- SiH3Br adsorbed on the Si-terminated (112) surface of tetragonal WSi2: rev-vdW-DF2 (remark: this method missed its lab check) adsorption energy (negative if bound) -0.40 eV, formation energy (against SiH4(g), HBr(g) and H2(g)) -1.13 eV